crystal; symmetry; theory; result
NaSi (sodium silicide); C2/c; DFT (r2SCAN); "mean phonon frequency (Na) 135 cm-1; mean phonon frequency (Si) 242 cm-1"
OsCl₄ (osmium tetrachloride); Cmmm; r2SCAN+rVV10; "mean phonon frequency (Os) 144 cm-1; mean phonon frequency (Cl) 215 cm-1"
TmRh₃C; Pm3̄m; DFT (r2SCAN); "mean phonon frequency (Tm) 108 cm-1; mean phonon frequency (Rh) 144 cm-1; mean phonon frequency (C) 483 cm-1"
orthorhombic tungsten monoboride; -; DFT (r2SCAN); "mean phonon frequency (W) 156 cm-1; mean phonon frequency (B) 574 cm-1"
RbSmS₂; R3̄m; r2SCAN+rVV10; "mean phonon frequency (Rb) 84 cm-1; mean phonon frequency (Sm) 109 cm-1; mean phonon frequency (S) 214 cm-1"
CuMgO₂; I4₁/amd; DFT (r2SCAN); "mean phonon frequency (Cu) 195 cm-1; mean phonon frequency (Mg) 350 cm-1; mean phonon frequency (O) 410 cm-1"
KLi₄Pd₃F₁₂; Im3̄; DFT (r2SCAN); "mean phonon frequency (K) 155 cm-1; mean phonon frequency (Li) 324 cm-1; mean phonon frequency (Pd) 195 cm-1; mean phonon frequency (F) 294 cm-1"
orthorhombic Cu₃AsS₄; -; DFT (r2SCAN); "mean phonon frequency (Cu) 121 cm-1; mean phonon frequency (As) 196 cm-1; mean phonon frequency (S) 259 cm-1"
L12 Pd3Sn; Pm-3m; DFT (r2SCAN); "mean phonon frequency (Pd) 128 cm-1; mean phonon frequency (Sn) 118 cm-1"
Th(HSO₄)₂(SO₄); P1̄; DFT (r2SCAN); "mean phonon frequency (Th) 118 cm-1; mean phonon frequency (H) 1569 cm-1; mean phonon frequency (S) 694 cm-1; mean phonon frequency (O) 506 cm-1"
CaCuP; P63/mmc; DFT (r2SCAN); "mean phonon frequency (Ca) 178 cm-1; mean phonon frequency (Cu) 151 cm-1; mean phonon frequency (P) 255 cm-1"
LaCuOS (lanthanum copper oxysulfide); P4/nmm; DFT (r2SCAN); "mean phonon frequency (La) 138 cm-1; mean phonon frequency (Cu) 86 cm-1; mean phonon frequency (O) 387 cm-1; mean phonon frequency (S) 216 cm-1"
ThRhGa; P-62m; DFT (r2SCAN); "mean phonon frequency (Th) 88 cm-1; mean phonon frequency (Rh) 111 cm-1; mean phonon frequency (Ga) 146 cm-1"
Ba4Fe2WMoO12; C2; r2SCAN+U; "mean phonon frequency (Ba) 106 cm-1; mean phonon frequency (Fe) 197 cm-1; mean phonon frequency (W) 195 cm-1; mean phonon frequency (Mo) 269 cm-1; mean phonon frequency (O) 395 cm-1"
ZnNiF₅; C2/c; r2SCAN+U; "mean phonon frequency (Zn) 182 cm-1; mean phonon frequency (Ni) 325 cm-1; mean phonon frequency (F) 300 cm-1"
MgVO₃; Pnma; r2SCAN+U; "mean phonon frequency (Mg) 273 cm-1; mean phonon frequency (V) 308 cm-1; mean phonon frequency (O) 441 cm-1"
Sr₂OI₂; Ibam; r2SCAN+rVV10; "mean phonon frequency (Sr) 119 cm-1; mean phonon frequency (O) 349 cm-1; mean phonon frequency (I) 68 cm-1"
NaSmS₂; R3̄m; DFT (r2SCAN); "mean phonon frequency (Na) 145 cm-1; mean phonon frequency (Sm) 110 cm-1; mean phonon frequency (S) 218 cm-1"
CuHgInTe3; Cm; r2SCAN+rVV10; "mean phonon frequency (Cu) 123 cm-1; mean phonon frequency (Hg) 60 cm-1; mean phonon frequency (In) 114 cm-1; mean phonon frequency (Te) 112 cm-1"
ZrF₄ (zirconium fluoride); P2₁/c; DFT (r2SCAN); "mean phonon frequency (Zr) 251 cm-1; mean phonon frequency (F) 320 cm-1"
Sr₂CaMoO₆; P2₁/c; DFT (r2SCAN); "mean phonon frequency (Sr) 126 cm-1; mean phonon frequency (Ca) 259 cm-1; mean phonon frequency (Mo) 261 cm-1; mean phonon frequency (O) 393 cm-1"
Ba2ScHO3; I4mm; DFT (r2SCAN); "mean phonon frequency (Ba) 103 cm-1; mean phonon frequency (Sc) 299 cm-1; mean phonon frequency (O) 338 cm-1; mean phonon frequency (H) 731 cm-1"
RbGdSe2; R-3m; r2SCAN+rVV10; "mean phonon frequency (Rb) 82 cm-1; mean phonon frequency (Gd) 103 cm-1; mean phonon frequency (Se) 129 cm-1"
Cu₂ZnF₈; P2₁/c; DFT (r2SCAN); "mean phonon frequency (Cu) 286 cm-1; mean phonon frequency (Zn) 185 cm-1; mean phonon frequency (F) 314 cm-1"
beta′-AgZn; -; DFT (r2SCAN); "mean phonon frequency (Ag) 97 cm-1; mean phonon frequency (Zn) 127 cm-1"
cubic Cr₃B₇O₁₃Br; -; r2SCAN+U; "mean phonon frequency (Cr) 224 cm-1; mean phonon frequency (B) 848 cm-1; mean phonon frequency (O) 614 cm-1; mean phonon frequency (Br) 95 cm-1"
Ba3Ga2N4; Pnna; DFT (r2SCAN); "mean phonon frequency (Ba) 95 cm-1; mean phonon frequency (Ga) 217 cm-1; mean phonon frequency (N) 399 cm-1"
BaLaMnNbO₆; P1; r2SCAN+U; "mean phonon frequency (Ba) 114 cm-1; mean phonon frequency (La) 114 cm-1; mean phonon frequency (Mn) 196 cm-1; mean phonon frequency (Nb) 252 cm-1; mean phonon frequency (O) 374 cm-1"
La₂ZnPtO₆; P2₁/c; DFT (r2SCAN); "mean phonon frequency (La) 130 cm-1; mean phonon frequency (Zn) 182 cm-1; mean phonon frequency (Pt) 192 cm-1; mean phonon frequency (O) 396 cm-1"
Sm(OH)₂Cl; Pnma; DFT (r2SCAN); "mean phonon frequency (Sm) 133 cm-1; mean phonon frequency (O) 416 cm-1; mean phonon frequency (H) 1633 cm-1; mean phonon frequency (Cl) 155 cm-1"
Zn₇P₁₀; Fdd2; DFT (r2SCAN); "mean phonon frequency (Zn) 133 cm-1; mean phonon frequency (P) 304 cm-1"
ZnTa₂O₆ (zinc tantalate); P321; DFT (r2SCAN); "mean phonon frequency (Zn) 177 cm-1; mean phonon frequency (Ta) 177 cm-1; mean phonon frequency (O) 458 cm-1"